DFT-LDA gives Mg-doped anatase TiO$_2$ (1 Mg substituting for Ti and 1 interstitial Mg per 8 formula units) (minimum-energy configuration among those examined, symmetry P1, at zero applied stress, ideal anatase axes ordered a ≤ b) (remark: the same calculation in r2SCAN+rVV10 missed its lab check; the cell is polar, so this may be a frozen ferroelectric's response) a soft-mode share of the ionic permittivity along c of 0.10.